| crystal | case | functional | remark | result |
|---|---|---|---|---|
| α-cristobalite SiO2 (101) with silanol number αOH = 4.9 nm⁻² (single silanols) | O atom (in a molecule with no bond to the surface; bonded to H and C; accepting 2 H bonds from O, donating an H bond to O) of intact adsorbed iPrOH, surface coverage 0.61 nm⁻² | r2SCAN on r2SCAN+rVV10 geometries | - | ground-state partial charge on O from Bader analysis -1.23 e; Bader charge on core-ionised O, counting the hole's positive charge -0.76 e; Bader electron gain ΔN of the adsorbate in response to core ionization (overestimates the transferred charge) 0.13 |
| hydroxylated (-111) surface of monoclinic HfO2 with 2.3 terminal and 2.3 bridging OH groups per nm² | O atom (bonded to C, and to Hf of the surface; O-C 1.18 Å, O-surface Hf 2.43 Å) of intact adsorbed CoCp(CO)2, surface coverage 0.76 nm⁻² | r2SCAN on r2SCAN+rVV10 geometries | a bond of the surface opens | ground-state partial charge on O from Bader analysis -1.24 e |
| pristine surface of amorphous InGaZnO4 | surface O atom (bonded to Ga, and to Si of the adsorbate; 0.3 Å below the adsorbate-free surface's top heavy atom) beside reacted SiHCl3 (split into Cl2HSi (on O and Zn) and Cl (on Ga)), surface coverage 0.86 nm⁻² | r2SCAN on r2SCAN+rVV10 geometries | one small patch, and a learned potential made the glass; other products may be lower | ground-state partial charge on O from Bader analysis -1.46 e; Bader charge on core-ionised O, counting the hole's positive charge -0.84 e |
| amorphous Al2O3 with 7.2 OH per nm² | surface O atom (bonded to H, and to Si of the adsorbate; donating an H bond to O; 0.9 Å below the adsorbate-free surface's top heavy atom) beside reacted SiCl2 (turned into Cl2HOSi (with OH from the slab, on Al)), coverage 0.90 per nm² | r2SCAN on r2SCAN+rVV10 geometries | one small patch, and a learned potential made the glass; the surface is metastable, as it has a lower form; other products may be lower | ground-state partial charge on O from Bader analysis -1.48 e; Bader charge on core-ionised O, counting the hole's positive charge -0.89 e |